PBEsol on HSE06 geometries predicts that a S-on-N substitution in beta-Si3N4 (charge -2, spin 1/2, on the N site with 3 Si at a mean 1.74 Å, about C1 symmetry, nucleus: Si with 3 N at 1.80 to 1.87 Å, 1 S at 2.22 Å and 1 Si at 2.44 Å, 2.87 Å from the atom with the most spin) (remark: this charge is never the stable one; the isotropic part lacks core polarization) has a ²⁹Si isotropic hyperfine coupling constant of -80.2 MHz and an anisotropic ²⁹Si hyperfine constant b (A∥ = a + 2b) of -9.41 MHz.
DD-PBE0 on HSE06 geometries gives P on Si's site next to a vacancy of C in 4H-SiC (P63mc) (4H polytype, charge +2, spin 1/2, on the quasi-cubic site of C and the quasi-cubic site of Si, about C3v symmetry, nucleus: Si with 4 C at 1.87 to 1.88 Å, 5.16 Å from the atom with the most spin) (remark: the isotropic part lacks core polarization) a ²⁹Si isotropic hyperfine coupling constant of -35.1 MHz and an anisotropic ²⁹Si hyperfine constant b (A∥ = a + 2b) of -0.51 MHz.
DD-PBE0 on HSE06 geometries predicts that a vacant Si site next to interstitial H in α-quartz SiO2 (charge +1, spin 1, about C1 symmetry, nucleus: Si with 4 O at 1.61 to 1.62 Å, 3.29 Å from the atom with the most spin) (remark: the isotropic part lacks core polarization) has a ²⁹Si isotropic hyperfine coupling constant of 0.04 MHz and an anisotropic ²⁹Si hyperfine constant b (A∥ = a + 2b) of -0.32 MHz.
DD-PBE0 on HSE06 geometries predicts that a substitutional Ga impurity next to interstitial Fe in diamond cubic Si (charge 0, spin 3/2, about C3v symmetry, nucleus: Si with 4 Si at 2.35 to 2.36 Å, 4.58 Å from the atom with the most spin, mean of 3 alike) (remark: the isotropic part lacks core polarization) has a ²⁹Si isotropic hyperfine coupling constant of -2.72 MHz and an anisotropic ²⁹Si hyperfine constant b (A∥ = a + 2b) of -0.41 MHz.
HSE06 gives O on N's site in Si2N2O (Cmc21) (charge -2, spin 1/2, about C1 symmetry, nucleus: Si with 1 O at 1.71 Å and 2 N at 1.78 to 1.82 Å, 2.58 Å from the atom with the most spin) (remark: this charge is never the stable one; the isotropic part lacks core polarization) a ²⁹Si isotropic hyperfine coupling constant of 123 MHz and an anisotropic ²⁹Si hyperfine constant b (A∥ = a + 2b) of -16.9 MHz.